DFT results

FeNbAs (Pnma); DFT (PBE); heat of formation -0.5 eV per atom